First-principles data

1. tetragonal Al2Cu2La [I4/mmm]: r2SCAN meta-GGA PDOS(E_F) of lanthanum 5d orbitals per eV per atom of La 0.97, PDOS(E_F) of lanthanum 4f orbitals per eV per atom of La 0.078, PDOS(E_F) of copper 3d orbitals per eV per atom of Cu 0.12, PDOS(E_F) of aluminum 3p orbitals per eV per atom of Al 0.55
2. SrIn4S7 [Pmmn]: r2SCAN+rVV10 m_e*[010] 0.22 mₑ, electron effective mass along the c axis 0.35 mₑ, electron effective mass along a 0.35 mₑ
3. cubic Rb3SeO4F [P-43m]: r2SCAN meta-GGA energy separation ΔE to the next valence band 0.00 eV
4. orthorhombic AlCo2 [Cmmm]: r2SCAN meta-GGA ⟨q_Bader⟩(Co) -0.97 e, ⟨q_Bader⟩(Al) 1.94 e
5. rhombohedral La8As4P3S [R-3m]: r2SCAN+rVV10 shortest La–P bond length 3.02 angstrom, shortest La–As bond length 3.04 angstrom, shortest La–S bond length 3.05 angstrom
6. monoclinic Al3Mg2Si2 [C2/m]: r2SCAN meta-GGA CIELAB lightness 87, CIE 1976 a* coordinate 4, yellowness (b*) -1, chroma C* 4
7. rhombohedral AlZn3Mg2 [R-3m]: r2SCAN meta-GGA PDOS(E_F) of zinc 3d orbitals per eV per atom of Zn 0.010, PDOS(E_F) of aluminum 3p orbitals per eV per atom of Al 0.29
8. cubic IrRuTaSc [F-43m]: r2SCAN meta-GGA iridium 5d occupation number per atom 7.9, occupied Ir 5d band center relative to the Fermi level -4.12 eV